First-principles data

AlGaInSb3 in P3m1, neutral v(Sb) defect (next to 3 Ga and 1 In), vs. pure elements, 24 atoms/cell by PBE+D4 (remark: doubtful: the cell isn't fully relaxed) → E_form 2.18 eV
Li2TaNbO6 in R3, neutral Nb-on-Li antisite (site 2 of 2), 40-atom cell, from the pure elements by MACE-MPA-0+D3(BJ) (machine-learned potential) → E_form 2.36 eV
Cr2WSi6 in C222, neutral Cr(W) defect, vs. pure elements, 36 atoms/cell by DFT-PBEsol → E_form -0.29 eV
orthorhombic CuTe, neutral v(Cu) defect, 32-atom supercell, Te-rich conditions by DFT (LDA) (remark: doubtful: it includes the strain energy of another functional's geometry) → E_form 0.37 eV
Lu2Si4TaNbO16 in P-4m2, neutral v(O) defect (site 1 of 4), vs. pure elements, 24 atoms/cell by DFT-PBE → E_form 5.10 eV
NiMgH2 in P4/mmm, neutral v(Mg) defect, 32-atom supercell, +1% in-plane biaxial strain, (001)-oriented in the ordered crystal's frame, pure-element reservoirs by vdW-DF-cx (remark: doubtful: it includes the strain energy of another functional's geometry) → E_form 1.37 eV
cubic SrTiO3 in Pm-3m, neutral H interstitial, 40-atom cell, from the pure elements by SevenNet-l3i5+D3(BJ) (machine-learned potential) → E_form 3.10 eV
Fe4LaSb12 in Im-3, neutral B(i) defect, vs. pure elements, 34 atoms/cell by DFT-PBE → E_form 1.71 eV
Si2CGe in P-4m2, neutral v(Ge) defect, vs. pure elements, 32 atoms/cell by SevenNet-0 (machine-learned potential) (remark: doubtful: it relaxed to a cell whose proportions differ from the given one's by over 8%) → E_form -0.11 eV
YLaO3 in P3m1, neutral v(O) defect (4-fold site), vs. pure elements, 30 atoms/cell by SevenNet-l3i5 (machine-learned potential) → E_form 6.52 eV
BiSb3Se3Te3 in P1, neutral Sb(Te) defect (next to 3 Sb), vs. pure elements, 30 atoms/cell by DFT-PBE → E_form 0.72 eV
In3As2Sb in P3m1, neutral v(Sb) defect, vs. pure elements, 24 atoms/cell by DFT-PBEsol (remark: doubtful) → E_form 1.88 eV
CdSiAs2 in R3m, neutral Cd vacancy, 28-atom cell, from the pure elements by MACE-MPA-0 (machine-learned potential) → E_form 0.77 eV
Nb3WS7Se in P3m1, neutral v(S) defect (site 3 of 7), vs. pure elements, 36 atoms/cell by PET-OMAD-S (machine-learned potential) (remark: doubtful: it includes the strain energy of another functional's geometry) → E_form 2.82 eV
Ti4ZrHfN6 in C2/m, neutral Hf(Ti) defect (site 1 of 2), vs. pure elements, 24 atoms/cell by DFT (LDA) (remark: doubtful: it includes the strain energy of another functional's geometry) → E_form -0.34 eV
ScInCu2O4 in P-3m1, neutral v(O) defect (site 1 of 2), vs. pure elements, 32 atoms/cell by SevenNet-0 (machine-learned potential) → E_form 4.21 eV
gray As, neutral v(As) defect, vs. pure elements, 32 atoms/cell by DFT-PBEsol → E_form 1.55 eV
SnGe3Si2N8 in Pm, neutral v(N) defect (site 2 of 8), vs. pure elements, 28 atoms/cell by DFT-PBEsol → E_form 1.90 eV
BiSbSe2Te, neutral v(Se) defect (next to 2 Bi and 1 Sb) in a sheet, vs. pure elements, 20 atoms/cell by DFT (LDA) → E_form 1.29 eV
AlGa2As3 in Cm, neutral v(Al) defect, vs. pure elements, 30 atoms/cell by DFT-PBE (remark: doubtful: it includes the strain energy of another functional's geometry) → E_form 3.22 eV
ZrHfN2 in Pm, neutral v(Hf) defect (site 1 of 3), vs. pure elements, 24 atoms/cell by SevenNet-0 (machine-learned potential) → E_form 2.97 eV
cubic Laves phase Pt2Ca, neutral v(Ca) defect, 24-atom supercell, Ca-rich conditions by DFT-PBE → E_form 2.28 eV
GeSi4C4Sn in P3m1, neutral v(C) defect (site 3 of 4), vs. pure elements, 30 atoms/cell by DFT-PBEsol → E_form 2.66 eV
Ge3Si4 in P1, neutral Si(Ge) defect (site 1 of 6), 28-atom supercell, Si-rich conditions by DFT-r2SCAN → E_form 0.02 eV